Simulation summary

* V3GeN (Cmcm), at 5 GPa: PET-MAD-S 1.6 (machine-learned potential) average volume per atom 11 Å3/atom
* PdNiGe2 (Pmn21), +2.4% [010] uniaxial strain: PET-OMat-S (machine-learned potential) average volume per atom 15 Å3/atom